First-principles data

| compound | space group | method | result |
|---|---|---|---|
| CrIn₂MgF₆ | No. 139 | r²SCAN+U shifted to the HSE06 gap | long-wavelength limit of the optical refractive index n_∞ 1.84; high-frequency relative permittivity 3.38; n at 589 nm 1.89; optical birefringence (λ → ∞) 0.034; birefringence (λ = 589 nm) 0.040; direct absorption onset at α = 1 μm⁻¹ 3.81 eV |
| Al₂Pb₃F₁₂ | No. 14 | HSE06 | theoretical VBM–CBM gap 6.65 eV |